{"formula": "SrTa2O6(100) [Pnma] covered by Pt2B(0001) [P6_3/mmc]", "xc": "r2SCAN+rVV10", "shortest interatomic distance across the interface [Å]": 2.14, "interface dipole potential [eV]": 1.88}
{"formula": "InP(111)B [F-43m] covered by TlInTe2(100) [I4/mcm]", "xc": "r2SCAN+rVV10", "work of interfacial separation [J/m²]": 0.572, "shortest interatomic distance across the interface [Å]": 2.49, "interface dipole potential [eV]": -0.211}